First-principles data

* lanthanum iron hafnium nitride LaFeHf$_2$N$_4$ in Cmcm, No. 63: DFT (r2SCAN) occupation n_5d per Hf atom 2.1, band center ε_5d − E$_F$ of occupied Hf states -4.39 eV, occupation n_2p per N atom 4.1, band center ε_2p − E$_F$ of occupied N states -4.45 eV
* Ti-Rh-Pt-Zn compound TiRhPtZn in F$\bar{4}$3m, No. 216: DFT (r2SCAN) occupation n_3d per Zn atom 10, band center ε_3d − E$_F$ of occupied Zn states -7.66 eV
* lutetium hydride oxide (LuHO) in F$\bar{4}$3m, No. 216: DFT (r2SCAN) occupation n_5d per Lu atom 1.4, normalized first moment of the occupied Lu 5d projected density of states about the VBM -3.12 eV, occupation n_4f per Lu atom 14, normalized first moment of the occupied Lu 4f projected density of states about the VBM -2.51 eV, occupation n_2p per O atom 4.9, normalized first moment of the occupied O 2p projected density of states about the VBM -2.95 eV
* rubidium thallium neptunium selenide Rb$_2$TlNpSe$_4$ in P2/m, No. 10: r²SCAN+rVV10 occupation n_4p per Rb atom 6.0, band center ε_4p − E$_F$ of occupied Rb states -11.27 eV, occupation n_6s per Tl atom 1.4, band center ε_6s − E$_F$ of occupied Tl states -5.53 eV, occupation n_6p per Tl atom 1.3, occupation n_6d per Np atom 2.1
* CsCl-type RhIn: DFT (r2SCAN) occupation n_4d per Rh atom 8.5, band center ε_4d − E$_F$ of occupied Rh states -2.66 eV, occupation n_5s per In atom 0.9, band center ε_5s − E$_F$ of occupied In states -7.16 eV, occupation n_5p per In atom 2.0, band center ε_5p − E$_F$ of occupied In states -4.35 eV
* zinc titanium oxide Zn$_2$Ti$_3$O$_8$ in P4$_3$32, No. 212: DFT (r2SCAN) occupation n_3d per Zn atom 9.9, normalized first moment of the occupied Zn 3d projected density of states about the VBM -4.09 eV, occupation n_3d per Ti atom 1.9, normalized first moment of the occupied Ti 3d projected density of states about the VBM -2.95 eV, occupation n_2p per O atom 5.0, normalized first moment of the occupied O 2p projected density of states about the VBM -2.30 eV
* Dy3NiGaS7 in P63: DFT (r2SCAN) occupation n_5d per Dy atom 1.8, occupation n_3d per Ni atom 8.5, normalized first moment of the occupied Ni 3d projected density of states about the VBM -2.24 eV, occupation n_4s per Ga atom 0.9, normalized first moment of the occupied Ga 4s projected density of states about the VBM -7.93 eV, occupation n_4p per Ga atom 1.7
* La-Fe-Zn compound La$_5$FeZn$_2$ in Pbam, No. 55: DFT (r2SCAN) occupation n_3d per Zn atom 9.9, band center ε_3d − E$_F$ of occupied Zn states -7.07 eV
* barium copper titanium oxide BaCu$_3$Ti$_4$O$_{12}$ in Im$\bar{3}$, No. 204: r²SCAN+U occupation n_5p per Ba atom 5.8, normalized first moment of the occupied Ba 5p projected density of states about the VBM -9.60 eV, occupation n_3d per Cu atom 9.2, normalized first moment of the occupied Cu 3d projected density of states about the VBM -3.26 eV, occupation n_3d per Ti atom 1.9, normalized first moment of the occupied Ti 3d projected density of states about the VBM -3.32 eV
* Ag3Pd3Se8 in R-3m: DFT (r2SCAN) occupation n_4d per Ag atom 9.7, band center ε_4d − E$_F$ of occupied Ag states -4.40 eV, occupation n_4d per Pd atom 8.7, band center ε_4d − E$_F$ of occupied Pd states -3.98 eV, occupation n_4p per Se atom 4.4, band center ε_4p − E$_F$ of occupied Se states -3.40 eV
* gold tin phosphide Au$_3$SnP$_7$ in P2$_1$/m, No. 11: DFT (r2SCAN) occupation n_3p per P atom 3.5, normalized first moment of the occupied P 3p projected density of states about the VBM -5.15 eV
* lanthanum titanium nitride LaTi$_4$N$_6$ in Cmcm, No. 63: DFT (r2SCAN) occupation n_2p per N atom 4.1, band center ε_2p − E$_F$ of occupied N states -4.16 eV
* Y-Zn-Sn compound YZnSn in P6$_3$/mmc, No. 194: DFT (r2SCAN) occupation n_4d per Y atom 2.3, band center ε_4d − E$_F$ of occupied Y states -2.50 eV, occupation n_3d per Zn atom 9.9, band center ε_3d − E$_F$ of occupied Zn states -7.93 eV, occupation n_5s per Sn atom 1.4, band center ε_5s − E$_F$ of occupied Sn states -8.04 eV
* Cr2PaMoO8 in C2: r²SCAN+U occupation n_3d per Cr atom 4.1, normalized first moment of the occupied Cr 3d projected density of states about the VBM -2.68 eV, occupation n_6d per Pa atom 1.5, normalized first moment of the occupied Pa 6d projected density of states about the VBM -4.93 eV, occupation n_5f per Pa atom 1.5, normalized first moment of the occupied Pa 5f projected density of states about the VBM -3.21 eV
* C$_{16}$H$_{14}$BrNO$_2$S$_2$ in P$\bar{1}$, No. 2: r²SCAN+rVV10 occupation n_2p per N atom 3.5, normalized first moment of the occupied N 2p projected density of states about the VBM -3.92 eV, occupation n_3p per S atom 3.8, normalized first moment of the occupied S 3p projected density of states about the VBM -3.50 eV, occupation n_4p per Br atom 5.0, normalized first moment of the occupied Br 4p projected density of states about the VBM -2.84 eV
* La-Ir-Ag-Zn compound La$_2$IrAgZn in P2$_1$/m, No. 11: DFT (r2SCAN) occupation n_5d per La atom 2.3, band center ε_5d − E$_F$ of occupied La states -2.30 eV, occupation n_4f per La atom 0.2, band center ε_4f − E$_F$ of occupied La states -2.01 eV, occupation n_5d per Ir atom 8.0, band center ε_5d − E$_F$ of occupied Ir states -2.72 eV